DFT results

Task: estimate the rev-vdW-DF2 result for the reaction RuCp2* → Ru(cyclo[CCHCHCHCH])(Cp)* + H* on Ru(0001) precovered with 7.5 CO per nm² (slab area 1.59 × 10⁻¹⁴ cm² per cell) (remark: this method missed its lab check on clean surfaces' barriers).
Answer: barrier height from the adsorbed reactant to the transition state 0.42 eV and ΔE_TS relative to the clean surface (gas-phase reference for both) -0.28 eV